DFT results

Q: What does RPBE ΔSCF on r2SCAN+rVV10 geometries give for a surface Ru atom (bonded to 9 Ru, and to O of the adsorbate; 1.2 Å below the adsorbate-free surface's top heavy atom) beside reacted SOCl2 (split into OS (on Ru) and 2 × Cl (on Ru)) on Ru(0001) surface with a 1/4 ML p(2×2) oxygen adlayer in hcp hollow sites (surface concentration Γ = 0.99 nm⁻²) (remark: other products may be lower)?
A: The Ru 3d5/2 binding energy (referenced to the Fermi level, calibrated to one measured line) is 279.79 eV and the ruthenium 3d5/2 core-electron binding energy shift (ΔCEBE) from the same level in the substrate is -0.20 eV.

Q: What does r2SCAN ΔSCF on r2SCAN+rVV10 geometries give for a surface Ru atom (bonded to H, 6 Al and 4 Ru; level with the adsorbate-free surface's top heavy atom) beside reacted SiHCl3 (split into Cl2Si (on Ru), H (on Ru) and Cl (on Al and Ru)) on clean RuAl(110) slab (surface concentration Γ = 1.00 nm⁻²) (remark: its lab check passed, but had no case like this; its calibration, in a metal, may not carry over; other products may be lower)?
A: The Ru 3d5/2 binding energy (referenced to the Fermi level, calibrated to one measured line) is 278.61 eV.